compound; space group; case; functional; result
Sr₂PtAu₃Ga₄; P4̄m2; -; DFT (r2SCAN); "real part of the dielectric function at 633 nm -14; Im(ε) at 633 nm 17"
YNi(SO₄)(OH)₃; Pnma; -; r2SCAN+U; "average QTAIM charge of Y 2.34 e; average QTAIM charge of Ni 1.38 e; average QTAIM charge of H 0.61 e; average QTAIM charge of S 4.09 e; average QTAIM charge of O -1.38 e"
scheelite-type sodium technetate(VII); -; -; DFT (r2SCAN); "modulus of elasticity in shear 15.9 GPa; E 41.0 GPa; Poisson ratio (ν) 0.29; crystal density 3.74 g/cm3; bulk modulus 32.2 GPa; universal anisotropy index A^U 0.11"
Sr2Ga5Ge; Cmcm; -; DFT (r2SCAN); "avg. Bader vol. (Sr) 19.3 Å^3; avg. Bader vol. (Ga) 22.3 Å^3; avg. Bader vol. (Ge) 30.1 Å^3"
Cs₆O(AsO₄)Br; F4̄3m; -; r2SCAN+rVV10; "convex hull distance ΔE_hull 54 meV atom⁻¹; cohesive energy Ec 3.54 eV/atom; crystal density 4.42 g/cm3"
K2MnCr2Se6; C2/m; -; r2SCAN+rVV10; electron band mass 1.10 m₀
V₄WMn; P2/m; -; DFT (r2SCAN); net spin moment 0.00 Bohr magnetons per atom
AgPdSnS₄; Imma; -; DFT (r2SCAN); computed electronic band gap 0.00 eV
ZrIr₃B₂; P6/mmm; -; DFT (r2SCAN); "optical reflectivity R at 450 nm 52 %; optical reflectivity R at 550 nm 53 %; optical reflectivity R at 633 nm 54 %; optical reflectivity R at 650 nm 55 %"
Li₂GeTeO₆; R3; -; DFT (r2SCAN); electron band mass 0.56 m₀
Ni₂InSn; Pmm2; Mössbauer hyperfine parameters of 119Sn; DFT (r2SCAN); site-averaged isomer shift δIS (CaSnO₃ or SnO₂ reference) 1.91 mm/s
La₂SnS₅; Pbam; -; hybrid DFT (HSE06); "computed minimum direct band gap 0.73 eV; computed Eg^SOC 0.59 eV; computed smallest direct gap including spin–orbit coupling (SOC) 0.73 eV"
Ba₂Mg₃Sn₄; C2/m; -; hybrid DFT (HSE06); computed electronic band gap 0.00 eV
TlAg₃MnSe₄; P4̄3m; -; r2SCAN+rVV10; computed Eg^SOC 0.00 eV
VSbS₃; Pnma; -; hybrid DFT (HSE06); "computed minimum direct band gap 1.28 eV; computed Eg^SOC 1.28 eV"
MgFeCr4O8; Cm; -; r2SCAN+U; "3d-projected electron count per Fe site in the occupied bands 6.2; normalized first moment of the occupied Fe 3d projected density of states about the VBM -3.58 eV; 3d-projected electron count per Cr site in the occupied bands 4.1; normalized first moment of the occupied Cr 3d projected density of states about the VBM -3.00 eV; 2p-projected electron count per O site in the occupied bands 5.1; normalized first moment of the occupied O 2p projected density of states about the VBM -4.53 eV"
Be(NH3)2Cl2; P21/c; -; hybrid DFT (HSE06); "computed minimum direct band gap 6.87 eV; computed Eg^SOC 6.85 eV"
YPtSi₃; P2/m; -; DFT (r2SCAN); "avg. Bader vol. (Y) 15.0 Å^3; avg. Bader vol. (Pt) 25.3 Å^3; avg. Bader vol. (Si) 16.5 Å^3"
Ba₄LaTiNb₃O₁₅; P3m1; -; DFT (r2SCAN); "average QTAIM charge of Ba 1.59 e; average QTAIM charge of La 2.22 e; average QTAIM charge of Ti 2.31 e; average QTAIM charge of Nb 2.80 e; average QTAIM charge of O -1.29 e"
Zr₄SnC₂Bi; P6̄m2; -; DFT (r2SCAN); "imaginary dielectric function ε2 (interband only) at 3 eV 12; imaginary dielectric function ε2 (interband only) at 5 eV 11"
Sr₃Zn₂; Immm; -; DFT (r2SCAN); "Zn-site Vzz 2.16 ×10²¹ V/m²; quadrupole asymmetry parameter for zinc 0.93; magnitude of e²qQ/h at the Zn site 6.38 MHz; Zn NQR frequency ν_NQR (highest line) 1.71 MHz"
Y₂Mg₃Ag₉; C222; -; DFT (r2SCAN); g(EF) 0.48 per eV per atom
La₆MgCo₂; Immm; -; DFT (r2SCAN); ΔEf -0.04 eV/atom
C₁₃H₂₀O₅; P2₁; -; r2SCAN with spin–orbit coupling; "spin-orbit-induced spin splitting in the valence band 0.00 meV; energy separation of the spin-split conduction bands 0.00 meV"